The band of the O-H stretch of OH bonded to Hf and Si (one mode per cell) at the reacting site after the step O-Hf(NEtMe)(OH)2* + H2O → O-Hf(OH)3* + HNEtMe (earlier: Hf(NEtMe)4 binds at O-H and loses NEtMe as HNEtMe, then H2O replaces the grafted group's NEtMe with OH, releasing HNEtMe (twice)) on hydroxylated α-cristobalite SiO2(101) (single silanols, 4.9 OH/nm²) (computational cell 1.6 nm² in area) was studied in rev-vdW-DF2 (remark: not checked against measurements; the product may have lower forms), where its infrared band strength per cell for out-of-plane polarisation equals 13 km/mol.

The band of the symmetric Zn-O stretch of O bonded to Al and two Zn (one mode per cell) at the reacting site after the step AlMe2* → AlMe* + Me* (earlier: AlMe3 monomer dissociates at its bond to Me) on adsorbate-free amorphous InGaZnO4 (computational cell 1.2 nm² in area) was studied in rev-vdW-DF2 (remark: not checked against measurements; one small patch, and a learned potential made the glass; the product may have lower forms; less sure, as it couples to atoms that were held), where its infrared band strength per cell for out-of-plane polarisation equals 5.5 km/mol.

The band of the C-C stretch of CH bonded to two C and Hf (mixed with the bend of CH bonded to two C and Hf; the higher in wavenumber of 2 such; 2 modes per cell) at the reacting site after the step HfCp(NMe2)3 → Hf(C5H5)(NMe2)2* + NMe2* on bare Si(100), with buckled dimers (p(2×2)) (1.2 nm² cell) was studied in DFT-PBEsol (remark: not checked against measurements; the product may have lower forms; rough, from few k-points), where its absolute IR intensity A per cell (E ∥ surface, both directions summed) equals 9.2 km/mol.